DFT results

With PBE, we obtain for CsLiCuF4 [P4/mmm] a heat of formation of -2.18 eV atom⁻¹.
With PBEsol, we obtain for Sr2ZrTiO6 [Pmm2] (remark: doubtful: it includes the strain energy of another functional's geometry) a heat of formation of -3.42 eV atom⁻¹.
With PBE, we obtain for TiP-type MoC a heat of formation of -0.09 eV atom⁻¹. In experiments on MoC (phase not stated), the formation enthalpy is -2 kcal/mol (298 K).
Calculations on tetragonal PtO with LDA (remark: doubtful: it includes the strain energy of another functional's geometry) yield a heat of formation of -0.49 eV atom⁻¹. When it is measured, the formation enthalpy is -71.2 kJ/mol, or -0.369 eV/atom (298 K).
Calculations on Eu2Y4Ag5Ga17 [C2/m] with PBE+U yield a heat of formation of -0.44 eV atom⁻¹.
With PBE, we obtain for HfZrO4 [P-4m2] a heat of formation of -3.45 eV atom⁻¹.
Calculations on GdHgTl [P63/mmc] with PBE yield a heat of formation of -0.32 eV atom⁻¹.
With PET-OMAD-S (machine-learned potential), we obtain for Mo4S3Se4Te [P3m1] (remark: doubtful: it includes the strain energy of another functional's geometry) a heat of formation of -0.73 eV atom⁻¹.
With PET-OMAD-S (machine-learned potential), we obtain for TaZr2C2N [P3m1] a heat of formation of -1.18 eV atom⁻¹.
With vdW-DF-C09, we obtain for CuZnSn2O6 [R3] (remark: doubtful: it includes the strain energy of another functional's geometry) a heat of formation of -1.41 eV atom⁻¹.
Calculations on RuNi2Sn [Fm-3m] with SCAN yield a heat of formation of 0.14 eV atom⁻¹.
With PBE, we obtain for KInH2O2 [Amm2] a heat of formation of -1.01 eV atom⁻¹.
With PBE, we obtain for C3Si5 [Cm] (remark: doubtful: it includes the strain energy of another functional's geometry) a heat of formation of 0.50 eV atom⁻¹.
Calculations on Pb2SnTiO6 [Pmm2] with PBE yield a heat of formation of -1.88 eV atom⁻¹.
With TPSS, we obtain for In4PAs3 [Pmm2] (remark: doubtful: it includes the strain energy of another functional's geometry) a heat of formation of -0.19 eV atom⁻¹.
Calculations on Mg2YB6 [Cmmm] with PBE yield a heat of formation of -0.28 eV atom⁻¹.
Calculations on WMoCSi [Pmm2] with LDA yield a heat of formation of -0.03 eV atom⁻¹.
Calculations on TiGeO4 [Cmmm] with PBE yield a heat of formation of -2.30 eV atom⁻¹.
With RPBE, we obtain for Mg2C2O3Se3 [C2] a heat of formation of -0.90 eV atom⁻¹.
With rev-vdW-DF2, we obtain for NaInCl4 [R-3m] a heat of formation of -1.36 eV atom⁻¹.
With PBE+D3(BJ), we obtain for YAsSe2Te2 [P-6m2] a heat of formation of -0.55 eV atom⁻¹.
Calculations on C15b ZrCu5 with PBE yield a heat of formation of -0.13 eV atom⁻¹.
With PET-MAD-S 1.6 (machine-learned potential), we obtain for Pb2Hg3Se5 [I-4m2] a heat of formation of -0.32 eV atom⁻¹.
With PBE, we obtain for VNb2TaO8 [P2/m] a heat of formation of -2.54 eV atom⁻¹.
Calculations on HfZr4N5 [R-3m] with PBE yield a heat of formation of -1.76 eV atom⁻¹.
With PBEsol, we obtain for Ta3W2Ru5 [P4/mmm] a heat of formation of -0.08 eV atom⁻¹.
With PET-OMat-S (machine-learned potential), we obtain for BeTe3 [P-421m] (remark: doubtful: it relaxed to a cell whose proportions differ from the given one's by over 8%) a heat of formation of 0.21 eV atom⁻¹.
With LDA, we obtain for a sheet of Sn3WS4Se4 a heat of formation of -0.18 eV atom⁻¹.
Calculations on Ta2NbN3 [P-6] with LDA (remark: doubtful: it includes the strain energy of another functional's geometry) yield a heat of formation of -1.78 eV atom⁻¹.
Calculations on GaCu2Zn [P4/mmm] with SevenNet-l3i5 (machine-learned potential) yield a heat of formation of -0.09 eV atom⁻¹.
Calculations on W4S5Te3 [Pm] with r²SCAN (remark: doubtful: it includes the strain energy of another functional's geometry) yield a heat of formation of -0.55 eV atom⁻¹.
With PBE+U, we obtain for Li5CoOF5 [Cmmm] a heat of formation of -2.84 eV atom⁻¹.